First-principles data

gallium in platinum at 800 K by r2SCAN -> grain boundary segregation energy for the lowest-energy site -0.536 eV, volume change per solute atom -1.340 Å3